DFT results

NiZnAs2Te2 (space group Pmn21) was studied in DFT-PBEsol, where its electronic density of states near the Fermi level (within about 0.4 eV) equals 0.262 states/eV per atom.
A two-dimensional crystal of InSbSe3 (space group R3m) (2 layers) was studied in MS2 (remark: doubtful), where its E_vac − E_CBM equals 4.42 eV.
Within optB88-vdW, a Ti dopant on a Sc site (TiSc) in Sc2Ge2S5 (space group P-3m1) (1 in 8) (remark: doubtful: it includes the strain energy of another functional's geometry) is found to have a substitution energy of 1.97 eV.
A two-dimensional crystal of Janus SnSSe (4 layers) was studied in DFT (LDA), where its CBM effective mass equals 0.35 m_0.